Compound; Case; Functional; Remark; Phonon frequency (below which 50% of the heat is carried) [THz]; Phonon mean free path (below which 50% of the heat is carried) [nm]
cubic boron arsenide; Ni interstitial, uncharged defects at 1E20/cm3, 300 K, relaxation-time approx.; r2SCAN + T-matrix and Boltzmann transport; "this method missed its lab check; rough, as an atom is too loosely held to be harmonic"; 4.9; 180